| Compound | Symmetry | System | Method | Remark | Result | lab value |
|---|---|---|---|---|---|---|
| half-Heusler ZrCoSb | - | - | GGA-PBE | - | optical birefringence (extraordinary minus ordinary) 0.000 | - |
| TaW | - | (010) film, about 12 Å thick ({110} on the underlying cubic axes) | GGA-PBE | - | a 3.239 Å; cell parameter along the b axis 4.557 Å; average nearest-neighbor distance 2.761 Å; thickness excluding van der Waals radii 9.259 Å | - |
| CoAg2Cu | P4mm | (110) surface, 3.8 Å film | GGA-PBEsol | - | electron work function 4.71 eV | - |
| AgCuAl2O4 | P-6m2 | - | SevenNet-l3i5 (machine-learned potential) | - | modulus of rigidity (Hill average) 55.99 GPa; isotropic Young's modulus in the Voigt–Reuss–Hill (VRH) scheme 150.1 GPa; c11 277.5 GPa; c12 84.83 GPa; c13 70.04 GPa; c33 429.0 GPa | - |
| BaMg4La | F-43m | neutral Mg vacancy, 24-atom cell, from the pure elements | GGA-PBEsol | - | energy of formation 1.12 eV | - |
| TiSn2Se6 | R-3 | neutral Se vacancy, 36-atom cell, from the pure elements | PET-OMat-S (machine-learned potential) | doubtful: it includes the strain energy of another functional's geometry | energy of formation 0.40 eV | - |
| zinc orthosilicate phase II | - | V(Si)^{×} defect, 28-site supercell | r²SCAN+rVV10 | - | calculated largest gap near E_F 1.649 eV; calculated ε(lowest unoccupied) − ε(highest occupied) 1.032 eV | undoped Zn2SiO4 (willemite, R-3): band gap = 5.4 eV |
| cubic Ba3SrS4 | Pm-3m | - | r²SCAN | - | calculated band gap 2.60 eV | - |
| cubic InN (indium mononitride) | F-43m | Si(In) defect, 1 out of 16 | SCAN | - | calculated ε(lowest unoccupied) − ε(highest occupied) 0.000 eV | - |
| bcc columbium (110) surface | - | t_film = 9.3 Å | WC | doubtful: it includes the strain energy of another functional's geometry | surface energy γ 2.29 J/m2 | Nb (Im-3m): mean surface energy = 2.1 J/m² (high temperature, near melting point) |
| cubic disilver oxide (111) surface | Pn-3m | t_film = 8.1 Å | PBE+D3(BJ) | - | E_vac − E_CBM 4.48 eV | - |
| MgSiN2 | R3m | O substituting for N (3-fold site), 1 in 14 | r²SCAN | - | total magnetic moment per cell 1 μB; highest spin magnetic moment among all atomic sites 0.210 μB | - |